Computed values

According to r2SCAN meta-GGA, In$_2$N (No. 186) (on the lattice of Sc2N) (remark: without LO-TO splitting) has a highest optical phonon frequency at Γ of 334 cm⁻¹.
According to DFT (PBEsol), Hg$_2$GeO$_4$ (No. 70) (remark: without LO-TO splitting) has a highest optical phonon frequency at Γ of 753 cm⁻¹.
At the SevenNet-l3i5 (machine-learned potential) level, Ba$_2$SrPbPt$_2$O$_6$ (No. 8) (+1.6% biaxial strain in the (010) plane) (remark: without LO-TO splitting) shows a highest optical phonon frequency at Γ of 572 cm⁻¹.
According to PET-MAD-S 1.6 (machine-learned potential), Nb$_3$TiCN$_2$ (No. 44) (remark: without LO-TO splitting) has a highest optical phonon frequency at Γ of 600 cm⁻¹.